We ran r2SCAN+rVV10 on Tl3MnPu2Se6 in No. 12 and found that its net moment is 1.17 μB/atom.
We ran DFT (r2SCAN) on BaRhCuSb2 in No. 129 and found that its wavelength (dip in reflectance) is 500 nm and its reflectance (dip in reflectance) is 26 %.